r²SCAN+rVV10 predicts that CsPdPtSe3 (C2/m) has a cell volume per atom of 27.7 Å3/atom.
DFT-r2SCAN predicts that rhombohedral Li2Y3Mg (R-3m, No. 166) (treated as non-magnetic) has a mass density of 3.11 g/cm³, a cohesive energy of 2.76 eV per atom and a DOS(EF) of 1.441 per eV per atom.
r²SCAN+U predicts that β-Co2P2O7 has a mass density of 4.07 g/cm³.
DFT-r2SCAN predicts that NaScTi2O6 (R3) has an enthalpy of formation of -3.29 eV per atom.
DFT-r2SCAN predicts that hexagonal SmCd3 (P6_3/mmc, No. 194) has an enthalpy of formation of -0.29 eV per atom.
DFT-PBE predicts that monoclinic Hf2Ta2Si2O13 (C2, No. 5) has a cell volume per atom of 14.6 Å3/atom.
DFT-r2SCAN predicts that tetragonal Ce2In4GaBi (I4/mmm, No. 139) has a decomposition energy (negative if stable) of 50 meV atom⁻¹ and a DOS(EF) of 0.71 per eV per atom.
DFT-PBE gives rhombohedral Cu2ScS3 (R3m, No. 160) a mass density of 4.07 g/cm³, a decomposition energy (negative if stable) of 8 meV atom⁻¹, a cohesive energy of 4.32 eV per atom and a DOS(EF) of 0.35 per eV per atom.